| compound | space group | system | method | remark | result |
|---|---|---|---|---|---|
| graphite (carbon) | No. 194 | Zn$_{C}$ defect (site 1 of 2), 1 out of 48 | MS0 | doubtful | net spin magnetisation per cell 0.223 Bohr magnetons; maximum local spin moment 0.032 Bohr magnetons |
| CsVS$_{3}$ | - | (100) film, ~10 Å thick, indexed on the ordered crystal's axes | MS1 | - | D(E) averaged from about 0.2 eV below to about 0.2 eV above E$_{F}$ 0.230 states/eV per atom; spin polarisation near the Fermi level 98.92 %; maximum local spin moment 1.292 Bohr magnetons |